Computed values

At the r2SCAN on r2SCAN+rVV10 geometries level, the reaction Si-O + HCl → Si-Cl + H-O of one molecule with one Si-O bond in a-SiO2 (lowest found in a search over such bonds) (remark: the same calculation in r2SCAN+rVV10 missed its lab check on reaction energies; a learned potential made the glass) shows an overall reaction energy from the free gas molecule and guest-free glass to the product (negative if downhill) of -0.15 eV.

According to RPBE//rev-vdW-DF2, the dissociation of adsorbed (CH3)3CNH into adsorbed (CH3)3CN and H on Mo/Si-terminated tetragonal MoSi2(110) (remark: not checked against measurements) has a reaction energy E_rxn, non-interacting separate adsorbates of -0.51 eV.